First-principles data

the gas-phase dissociative ionization e⁻ + InMe2(SiH3) → InMe2 + SiH3⁺ + 2 e⁻
functional: r²SCAN-D4//ωB97X-D3(BJ)
remark: not checked against measurements
thermochemical threshold at 0 K: 10.80 eV

cubic Y2O3 (Ia-3), N on O's site next to a vacancy of O, charge -1, atom: Y with 1 N at 2.23 Å and 4 O at 2.28 to 2.37 Å, 2.2 Å from the defect
functional: PBEsol ΔSCF on r²SCAN geometries
remark: such values missed their lab check, which had only other elements
ΔEB(Y 3d) relative to the same site in the perfect lattice: -1.09 eV
Y 3d XPS chemical shift vs. the mean of all yttrium sites in the defect-free crystal: -1.01 eV

monoclinic HfO2, B substitutional on O, Wyckoff position 4e, coordinated by 3 Hf and 1 O at an average distance of 2.19 Å
functional: r²SCAN
number of singly occupied orbitals in the +5 charge state: 0.0
number of singly occupied orbitals in the +3 charge state: 0.0
number of singly occupied orbitals in the +1 charge state: 0.0
number of singly occupied orbitals in the 0 charge state: 1
number of singly occupied orbitals in the -1 charge state: 0.0
number of singly occupied orbitals in the -2 charge state: 1

reaction MoF6(g) + 7/2 SiH4(g) → MoSi2(s) + 3/2 SiF4(g) + 7 H2(g)
functional: optB88-vdW//rev-vdW-DF2
remark: this method missed its lab check, putting depositions too far uphill
reaction energy (electronic): -7.54 eV
thermodynamic driving force as ΔG of reaction at 200 °C, each gas at 1 bar: -9.59 eV
thermodynamic driving force as ΔG of reaction at 300 °C, each gas at 1 bar: -9.98 eV
thermodynamic driving force as ΔG of reaction at 400 °C, each gas at 1 bar: -10.39 eV